First-principles data

1. trigonal Nb2CTeSe [P3m1, #156]: r2SCAN meta-GGA electrical resistivity along the a axis at 300 K 72 μΩ·cm, electrical resistivity along the c axis at 300 K 1400 μΩ·cm
2. B13C2 [R-3m]: r2SCAN meta-GGA electrical resistivity along the a axis at 300 K 66 μΩ·cm, electrical resistivity along the c axis at 300 K 29 μΩ·cm
3. tetragonal MgPdPt4Sb [P4/mmm, #123]: PBEsol+SOC electrical resistivity along the a axis at 300 K 14 μΩ·cm, electrical resistivity along the c axis at 300 K 14 μΩ·cm
4. InSb-IV [Cmcm]: PBEsol+SOC electrical resistivity along the a axis at 300 K 15 μΩ·cm, 300 K resistivity in the b direction 22 μΩ·cm, electrical resistivity along the c axis at 300 K 39 μΩ·cm
5. hexagonal Ca2PtGe3 [P6/mmm, #191]: PBEsol+SOC electrical resistivity along the a axis at 300 K 53 μΩ·cm, electrical resistivity along the c axis at 300 K 35 μΩ·cm
6. orthorhombic CaLaAgSi3 [Fmmm, #69]: r2SCAN meta-GGA electrical resistivity along the a axis at 300 K 58 μΩ·cm, 300 K resistivity in the b direction 120 μΩ·cm, electrical resistivity along the c axis at 300 K 43 μΩ·cm
7. trigonal Co2Al2Ge [P-3m1, #164]: r2SCAN meta-GGA electrical resistivity along the a axis at 300 K 9.8 μΩ·cm, electrical resistivity along the c axis at 300 K 17 μΩ·cm
8. C40 TaSi2 [P6_422, #181]: PBEsol+SOC electrical resistivity along the a axis at 300 K 41 μΩ·cm, electrical resistivity along the c axis at 300 K 24 μΩ·cm; vs lab value: resistivity = 40.1 μΩ cm (CrSi2 type, single crystal, in the basal plane, 298 K), resistivity = 20.2 μΩ cm (single crystal, along c, 293 K)
9. tetragonal Ta4Nb [I4/m, #87]: PBEsol+SOC electrical resistivity along the a axis at 300 K 21 μΩ·cm, electrical resistivity along the c axis at 300 K 17 μΩ·cm
10. orthorhombic Sc2SiS [Cmcm, #63]: r2SCAN meta-GGA electrical resistivity along the a axis at 300 K 48 μΩ·cm, 300 K resistivity in the b direction 49 μΩ·cm, electrical resistivity along the c axis at 300 K 28 μΩ·cm
11. orthorhombic Nb4AuIn [Cmmm, #65]: r2SCAN meta-GGA electrical resistivity along the a axis at 300 K 15 μΩ·cm, 300 K resistivity in the b direction 31 μΩ·cm, electrical resistivity along the c axis at 300 K 20 μΩ·cm
12. orthorhombic Cu3Ag [Pmma, #51]: r2SCAN meta-GGA electrical resistivity along the a axis at 300 K 2.3 μΩ·cm, 300 K resistivity in the b direction 2.2 μΩ·cm, electrical resistivity along the c axis at 300 K 2.5 μΩ·cm
13. rhombohedral Hf2PSe2 [R-3m, #166]: r2SCAN meta-GGA electrical resistivity along the a axis at 300 K 36 μΩ·cm, electrical resistivity along the c axis at 300 K 450 μΩ·cm
14. trigonal HfZr2N3 [P-3m1, #164]: PBEsol+SOC electrical resistivity along the a axis at 300 K 12 μΩ·cm, electrical resistivity along the c axis at 300 K 13 μΩ·cm
15. tetragonal Ta2Ge [I4/mcm, #140]: PBEsol+SOC electrical resistivity along the a axis at 300 K 94 μΩ·cm, electrical resistivity along the c axis at 300 K 62 μΩ·cm; vs lab value: Ta2Ge (phase not stated): resistivity = 330 μΩ cm (298 K)
16. tetragonal BaAl4 [I4/mmm, #139]: r2SCAN meta-GGA electrical resistivity along the a axis at 300 K 18 μΩ·cm, electrical resistivity along the c axis at 300 K 67 μΩ·cm